r2SCAN+U+rVV10 run on trigonal NiTcCl₆ (#162) finished: formation enthalpy = -0.96 eV atom⁻¹
HSE06 run on orthorhombic LaCuNb₂O₇Cl (#55) finished: computed minimum direct band gap = 2.86 eV
r2SCAN run on C14 Laves phase CsNa₂ (#194) finished: wavelength of the reflectance dip = 390 nm, minimum reflectance of the dip = 61 %
r2SCAN run on NdErO2(CN2) (P3m1) finished: splitting of the top two valence bands = 0.00 eV
r2SCAN+U run on monoclinic Ba₂Co₂ClF₇ (#11) finished: Curie temp. = 48 K, mean-field critical temperature = 101 K, TCW = -104 K
r2SCAN+rVV10 run on rhombohedral Bi₂Ge₂Te₅ (#160) finished: B/G = 1.79, longitudinal wave velocity = 2.80 km/s, shear-wave speed cs = 1.58 km/s, average elastic wave velocity vm = 1.76 km/s, T_Debye = 166 K, minimal lattice thermal conductivity (k_min) = 0.33 W/(m·K)
r2SCAN run on orthorhombic MnFeP₂ (#26) finished: number of electrons in occupied 3d states per Mn atom = 5.9, occupied Mn 3d band centre relative to EF = -2.78 eV, number of electrons in occupied 3d states per Fe atom = 7.0, occupied Fe 3d band centre relative to EF = -2.66 eV, number of electrons in occupied 3p states per P atom = 3.6, occupied P 3p band centre relative to EF = -5.14 eV
r2SCAN+rVV10 run on monoclinic Tl₂GeBr₄ (#12) finished: Bader volume averaged over Tl sites = 30.4 Å^3, Bader volume averaged over Ge sites = 17.5 Å^3, Bader volume averaged over Br sites = 34.4 Å^3
r2SCAN run on tetragonal Y₂Rh₃GaSi₄ (#115) finished: number of electrons in occupied 4d states per Y atom = 2.1, occupied Y 4d band centre relative to EF = -2.68 eV, number of electrons in occupied 4d states per Rh atom = 8.4, occupied Rh 4d band centre relative to EF = -3.13 eV, number of electrons in occupied 4s states per Ga atom = 1.0, occupied Ga 4s band centre relative to EF = -7.98 eV
r2SCAN+rVV10 run on tetragonal BaAg₂BiSb (#129) finished: stiffness matrix element C11 = 79.3 GPa, stiffness matrix element C12 = 43.2 GPa, stiffness matrix element C13 = 44.0 GPa, stiffness matrix element C33 = 82.9 GPa, stiffness matrix element C44 = 24.8 GPa, stiffness matrix element C66 = 24.7 GPa
r2SCAN run on cubic Li₁₀B₁₄O₂₅Cl₂ (#196) finished: number of electrons in occupied 2p states per B atom = 1.1, occupied B 2p band center relative to the valence band maximum = -4.90 eV, number of electrons in occupied 2p states per O atom = 5.0, occupied O 2p band center relative to the valence band maximum = -2.69 eV, number of electrons in occupied 3p states per Cl atom = 5.7, occupied Cl 3p band center relative to the valence band maximum = -1.29 eV
r2SCAN run on orthorhombic EuYCuSeS₂ (#63) finished: V/N = 22.6 Å³ per atom